ordered ReS1.5Se0.5 in P-1, #2, 2D sheet, 1 layer by rev-vdW-DF2 -> CBM effective mass 0.62 m_e
Ti2CSi MAX phase, Ga(Si), 1 in 8 by r2SCAN -> unit-cell parameter a 3.051 Å, cell length c 12.86 Å, ⟨d⟩ from the doped site to its 6 NNs 2.730 Å, volume change per atom 0.688 %
Ni3Ta2Ge(10-10) surface in P63/mmc, #194, 4.2 Å film by HSE12 -> electronic density of states near the Fermi level (within about 0.2 eV) 0.586 states/eV per atom
ordered Ti2Mo0.5W0.5P2 in P4/m, #83 by r2SCAN -> cell volume per atom 14 Å³/atom
Pd5Sc4Ca(110) surface in P4/mmm, #123, 7.0 Å film by r2SCAN -> WF 3.5 eV
UGeO4 in I41/a, (001) surface, 5.5 Å film by MS-B86bl (remark: doubtful) -> WF 4.2 eV
Mo3Nb2Ta(010) surface in Cmmm, #65, 9.2 Å film by HSE06 (remark: doubtful: it includes the strain energy of another functional's geometry) -> surface formation energy 2.7 J/m2
CuCoCr4S8 in F-43m, neutral Cu interstitial, 28-atom cell, from the pure elements by PET-OMat-S (machine-learned potential) -> formation energy 0.9 eV